- amorphous InGaZnO4 of low density (5.24 g/cm³), Zn atom (neighbours O at 1.89, 1.95, 1.95 and 2.27 Å; nearest metal Ga at 2.85 Å), defect-free, quenched sample 7: DFT-r2SCAN (remark: not checked against measurements; a learned potential made the glass) initial-state Zn 1s core-level binding energy shift relative to the Zn average in the defect-free film 0.68 eV
- In-Zn-O in the amorphous phase (In:Zn at. ratio 1:3), Zn atom (bonded to 4 O; 3.98 Å from the defect) at an O vacancy holding two H (charge +2; as one H on metal and a hydroxyl; the missing O was bonded to 1 In and 3 Zn; nearest metals Zn at 1.9 Å, Zn at 1.9 Å, In at 2.4 Å, Zn at 2.5 Å and Zn at 3.0 Å): DFT-r2SCAN (remark: not checked against measurements; a learned potential made the glass; without the cell's charged background, about 0.2 eV higher per unit of positive charge; with the core hole its sign may differ) initial-state Zn 1s core-level binding energy shift relative to the Zn average in the defect-free film -0.06 eV, initial-state Zn 1s core-level binding energy shift relative to the same atom in the defect-free structure 0.01 eV
- amorphous In-Ga-Zn oxide (In:Ga:Zn = 1:1:2), Zn atom (bonded to 4 O; 3.35 Å from the defect) at an O vacancy (charge +2; the missing O was bonded to 1 In, 1 Ga and 2 Zn; nearest metals Zn at 1.8 Å, In at 2.3 Å, Zn at 2.5 Å, Zn at 3.0 Å and Ga at 3.1 Å): DFT-r2SCAN (remark: not checked against measurements; a learned potential made the glass; includes a lasting rearrangement of the glass; without the cell's charged background, about 0.2 eV higher per unit of positive charge; with the core hole its sign may differ) initial-state Zn 1s core-level binding energy shift relative to the Zn average in the defect-free film 0.13 eV, initial-state Zn 1s core-level binding energy shift relative to the same atom in the defect-free structure 0.30 eV